DFT results

formula; symmetry; system; theory; remark; defect formation enthalpy ΔH_f [eV]
Pd₃Li₃Al₂; Pmm2, #25; neutral v(Al) center (site 1 of 2), 32-atom cell, chemical potentials of the pure elements; SevenNet-l3i5 (machine-learned potential); -; 1.56
TaW₂C₃; P6̄m2, #187; neutral v(C) center (next to 6 W), 24-atom cell, chemical potentials of the pure elements; PET-OMat-S (machine-learned potential); -; 2.68
wurtzite SnC; -; neutral Sn(C) center, 36-site supercell, μ_C at the C-rich limit; optB88-vdW; doubtful: it includes the strain energy of another functional's geometry; 1.34
InAl₂P₃; Pmm2, #25; neutral v(P) center (site 4 of 4), 24-atom cell, chemical potentials of the pure elements; PBEsol+D3(BJ); doubtful: it includes the strain energy of another functional's geometry; 4.39
In₂AlN₃; Cmc2₁, #36; neutral v(N) center (next to 2 Al and 2 In), 24-atom cell, chemical potentials of the pure elements; PET-OMat-S (machine-learned potential); -; 2.46
SnGe7; I-42m; neutral Ge vacancy (site 3 of 3), 32-atom cell, Sn-rich; DFT (r2SCAN); doubtful: it includes the strain energy of another functional's geometry; 3.21
TaWN₂; Imm2, #44; neutral v(N) center, 32-atom cell, chemical potentials of the pure elements; DFT-PBE; -; 1.52
RbLi₆BiO₆; R3̄m, #166; neutral v(O) center, 28-atom cell, chemical potentials of the pure elements; MACE-MPA-0 (machine-learned potential); -; 2.79
La5YO9; Cm; neutral O vacancy (site 4 of 9), 45-atom cell, from the pure elements; SevenNet-l3i5 (machine-learned potential); -; 6.02
B2 AgY; -; neutral v(Ag) center, 32-site supercell, μ_Y at the Y-rich limit; revTPSS; doubtful: it includes the strain energy of another functional's geometry; 0.91
ordered Si₂.₅Ge₀.₅C₂; Cm, #8; neutral v(C) center (site 3 of 4), 30-atom cell, chemical potentials of the pure elements; DFT (r2SCAN); doubtful: it includes the strain energy of another functional's geometry; 2.94
NaAlSi; P4/nmm; neutral Na-on-Al antisite, 24-atom cell, from the pure elements; DFT (r2SCAN); -; 1.62
HfWCN; P3m1, #156; neutral v(N) center, 36-atom cell, chemical potentials of the pure elements; DFT (r2SCAN); -; 3.85
Al₃As₂Sb; P3m1, #156; neutral Al(As) center (site 4 of 4), 36-atom cell, chemical potentials of the pure elements; DFT-PBE; -; 3.19
2H-WS2; P63/mmc; neutral H interstitial, 24-atom cell, W-rich; r2SCAN+rVV10; doubtful: it includes the strain energy of another functional's geometry; 1.82
InScZnO₄; R3m, #160; neutral v(Zn) center, 28-atom cell, chemical potentials of the pure elements; DFT-PBEsol; -; 5.86